DFT results

| crystal | space group | system | functional | remark | energy relative to the Amm2 order [meV/atom] |
|---|---|---|---|---|---|
| cubic PbSi₃C₄ | No. 215 | - | DFT-HSE06 | doubtful: it includes the strain energy of another functional's geometry | -33.03 |
| In2Ga2P3Sb | Amm2 | Pm order | DFT-r2SCAN | doubtful: it includes the strain energy of another functional's geometry | 4.020 |
| monoclinic NbTa₂CN₂ | No. 8 | - | revTPSS | doubtful: it includes the strain energy of another functional's geometry | -3.607 |
| monoclinic Re₂ZrHfSi₂ | No. 6 | - | DFT-r2SCAN | doubtful: it includes the strain energy of another functional's geometry | -0.326 |
| KLaTi2O6 | P4/mmm | - | DFT-PBEsol | - | 20.01 |
| orthorhombic Fe₂WB₃ | No. 63 | - | DFT-r2SCAN | doubtful: it includes the strain energy of another functional's geometry | 125.3 |
| TaNb2N3 | Cmcm | Cmcm order with 56% unlike pairs | MACE-MPA-0 (machine-learned potential) | - | -1.296 |
| BaSrZr2O6 | P4/mmm | - | HSE03 | doubtful: it includes the strain energy of another functional's geometry | 2.259 |
| monoclinic Cr₂WB₃ | No. 12 | - | PBE+rVV10L | doubtful: it includes the strain energy of another functional's geometry | 9.686 |
| orthorhombic ZrHf₃N₂ | No. 71 | - | DFT-PBEsol | doubtful: it includes the strain energy of another functional's geometry | 0.122 |
| orthorhombic Al₄P₃As | No. 25 | - | RPBE+D3 | doubtful: it includes the strain energy of another functional's geometry | -0.829 |
| ScInN2 | P4/mmm | - | DFT-HSE06 | doubtful: it includes the strain energy of another functional's geometry | 13.32 |